How well do first-principles methods describe CsPbPSe4 (Pnma)?

Density. Calculations give 5.24 g/cm³ with r2SCAN+rVV10. Experiment gives 5.226 g/cm³ (orthorhombic, calculated from X-ray cell).

Band gap. Calculations give 2.35 eV with HSE06 and 1.91 eV with r2SCAN+rVV10. Experiment gives 2.08 eV (orthorhombic).